formula; system; method; remark; result
Cl transfer to the surface (SiH2Cl2* → SiH2Cl* + Cl*) on the Si-terminated Mo3Si(110) slab with a preadsorbed F layer of 14.8 atoms nm⁻²; slab cell with a surface area of 1.35 nm²; harmonic transition-state theory on r2SCAN+rVV10//rev-vdW-DF2; "the same calculation in rev-vdW-DF2 missed its lab check on clean surfaces' barriers; the surface itself rearranges; the layer rearranges into a lower form than its reference; it may split as it lands; the layer has a lower arrangement that the search missed; counts from the reactant's rearranged layer; the top may be too high, as its layer is in a higher form than the reactant's; may include a further rebuilding of the surface"; "log10(k_f/s⁻¹) at 200 °C -12.0; log10(k_f/s⁻¹) at 300 °C -7.8; log10(k_f/s⁻¹) at 400 °C -4.9"
the reaction Ru(dmpd)2* → Ru(dmpd)* + dmpd* on Ru(0001) precovered with 0.6 dmpd per nm²; 1.59 nm² cell, dmpd: 2,4-dimethylpentadienyl; harmonic transition-state theory on optB88-vdW//rev-vdW-DF2; "the same calculation in rev-vdW-DF2 missed its lab check on clean surfaces' barriers; the path may rise further; only an estimate, as no saddle converged; may be too fast, as any rise to the separated fragments isn't counted"; "log10(k_f/s⁻¹) at 200 °C 2.6; log10(k_f/s⁻¹) at 300 °C 4.5; log10(k_f/s⁻¹) at 400 °C 5.9"
reaction Mo(N(CH3)2)3(NH2)* + H* → Mo(N(CH3)2)2(NH2)* + HN(CH3)2* on Mo/N-terminated β-Mo2N(001); -; harmonic transition-state theory on rev-vdW-DF2; "this method missed its lab check on barriers; the saddle is only one stage's, and another may be higher; DFT didn't follow the whole path"; "log10 k_fwd (s⁻¹ per site, unit coverages) at 200 °C -6.3; log10 k_fwd (s⁻¹ per site, unit coverages) at 300 °C -2.9; log10 k_fwd (s⁻¹ per site, unit coverages) at 400 °C -0.5; lg(k_rev/s⁻¹) at 300 °C, site-normalised, unit coverages -3.3"
Cl loss from SiH2Cl2* to give SiH2Cl* and Cl* on the Si-terminated (112) facet of tetragonal-phase WSi2 already carrying 6.4 Br adatoms per nm²; slab cell with a surface area of 1.24 nm²; harmonic transition-state theory on RPBE//rev-vdW-DF2; "the surface itself rearranges; an adsorbed state may be short-lived; the layer has a lower arrangement that the search missed; the reactant is unbound in this method, so this means little"; "log10(k_f/s⁻¹) at 200 °C -18.9; log10(k_f/s⁻¹) at 300 °C -13.6; log10(k_f/s⁻¹) at 400 °C -9.9"
the reaction HCOOH* → CHOH* + O* on Mo(110) precovered with 2.3 acac per nm²; 1.75 nm² cell, acac: acetylacetonate; harmonic transition-state theory on rev-vdW-DF2; "this method missed its lab check on clean surfaces' barriers; the layer has a lower arrangement that the search missed"; "log10(k_f/s⁻¹) at 200 °C 11.8; log10(k_f/s⁻¹) at 300 °C 12.0; log10(k_f/s⁻¹) at 400 °C 12.2; lg(k_rev/s⁻¹) at 300 °C, site-normalised, unit coverages -1.9"
reaction Al(CH3)3* → Al(CH3)2* + CH3* on Al-terminated γ-TiAl(110) precovered with 17.5 F per nm²; slab cell with a surface area of 1.37 nm²; harmonic transition-state theory on optB88-vdW//rev-vdW-DF2; "the same calculation in rev-vdW-DF2 missed its lab check on clean surfaces' barriers; the surface itself rearranges; an adsorbed state may be short-lived; the layer has a lower arrangement that the search missed; the barrier may be too high, as the path starts above the reactants' lowest state; the search may have missed a lower arrangement of the layer; may include a further rebuilding of the surface"; "log10(k_f/s⁻¹) at 200 °C 4.6; log10(k_f/s⁻¹) at 300 °C 5.9; log10(k_f/s⁻¹) at 400 °C 6.8"
CO2* → CO* + O* on the Sc/Si-terminated ScSi(010) surface (lattice constants c < a < b); -; harmonic transition-state theory on RPBE//rev-vdW-DF2; the saddle has no imaginary mode on a rigid slab; "log10(k_f/s⁻¹) at 200 °C 4.6; log10(k_f/s⁻¹) at 300 °C 6.1; log10(k_f/s⁻¹) at 400 °C 7.2; lg(k_rev/s⁻¹) at 300 °C, site-normalised, unit coverages 1.9; log10 of the reactive sticking coefficient at 300 °C 0.0"
reaction Ir(EtCp)(chd)* + O* → Ir(chd)* + cyclo[C(CH2CH3)(O)CHCHCHCH]* on Ir(111) precovered with 7.4 O per nm²; 1.61 nm² cell, chd: 1,3-cyclohexadiene; harmonic transition-state theory on RPBE//rev-vdW-DF2; "includes a transfer of charge that depends on the cell, and is probably overstated; an adsorbed state may be short-lived; the path may rise further; only an estimate, as no saddle converged; may be too fast, as any rise to the separated fragments isn't counted"; "log10 k_fwd (s⁻¹ per site, unit coverages) at 200 °C -11.1; log10 k_fwd (s⁻¹ per site, unit coverages) at 300 °C -6.8; log10 k_fwd (s⁻¹ per site, unit coverages) at 400 °C -3.9"
reaction AlH3(N(CH3)3)* → AlH3* + N(CH3)3* on Al/Ni-terminated NiAl(110) precovered with 3.7 (Cp) per nm²; slab cell with a surface area of 1.64 nm²; harmonic transition-state theory on optB88-vdW//rev-vdW-DF2; "the same calculation in rev-vdW-DF2 missed its lab check on clean surfaces' barriers; the layer rearranges into a higher form than its reference, and a lower one may exist; only an estimate, as no saddle converged; may be too fast, as any rise to the separated fragments isn't counted"; "log10(k_f/s⁻¹) at 200 °C 5.8; log10(k_f/s⁻¹) at 300 °C 7.3; log10(k_f/s⁻¹) at 400 °C 8.3"
SiF3I* → SiF2I* + F* on the Mo/Si-terminated (110) surface of tetragonal MoSi2; -; harmonic transition-state theory on r2SCAN+rVV10//rev-vdW-DF2; "the same calculation in rev-vdW-DF2 missed its lab check on barriers; only an estimate, as no saddle converged"; "log10(k_f/s⁻¹) at 200 °C 6.2; log10(k_f/s⁻¹) at 300 °C 7.3; log10(k_f/s⁻¹) at 400 °C 8.2; lg(k_rev/s⁻¹) at 300 °C, site-normalised, unit coverages -0.2; log10 of the reactive sticking coefficient at 300 °C -2.0"
the reaction Si3H8* → SiH3SiH2SiH2* + H* on Si-terminated C54-TiSi2(111) precovered with 5.9 I per nm²; 1.36 nm² cell; harmonic transition-state theory on r2SCAN+rVV10//rev-vdW-DF2; "the same calculation in rev-vdW-DF2 missed its lab check on clean surfaces' barriers; it may split as it lands; the layer has a lower arrangement that the search missed; the layer rearranges into a higher form than its reference, and a lower one may exist"; "log10(k_f/s⁻¹) at 200 °C 4.8; log10(k_f/s⁻¹) at 300 °C 5.9; log10(k_f/s⁻¹) at 400 °C 6.6"
reaction NiCp(NO)* → Ni(cyclo[CCHCHCHCH])(NO)* + H* on Ni/Si-terminated NiSi(111) precovered with 7.8 Ni per nm²; slab cell with a surface area of 1.16 nm²; harmonic transition-state theory on r2SCAN+rVV10//rev-vdW-DF2; "the same calculation in rev-vdW-DF2 missed its lab check on clean surfaces' barriers; may be too fast, as any rise to the separated fragments isn't counted"; "log10(k_f/s⁻¹) at 200 °C 5.8; log10(k_f/s⁻¹) at 300 °C 7.0; log10(k_f/s⁻¹) at 400 °C 7.8; log10 of the reactive sticking coefficient at 300 °C 0.0"